PBE+U predicts that Gd3Al3B2Si in P63/mmc has an enthalpy of formation of -0.4 eV per atom.